First-principles data

Q: What does RPBE give for Tl3AsSe2S (Cm)?
A: The mean electron mass is 0.32 m_e.

Task: estimate the rev-vdW-DF2 result for a 2D slab of B₂O₃ (R-3c) (1L).
Answer: mean electron mass 0.65 m_e

Task: estimate the DFT-PBE result for CsRbPb₂Sn₂O₇ (P3).
Answer: mean electron mass 0.88 m_e

Task: estimate the DFT (r2SCAN) result for InAlO3 (R3c).
Answer: mean electron mass 0.31 m_e